First-principles data

r2SCAN+U run on CuCoInO4 [Amm2] finished: site magnetic moment (max.) = 2.52 μ_B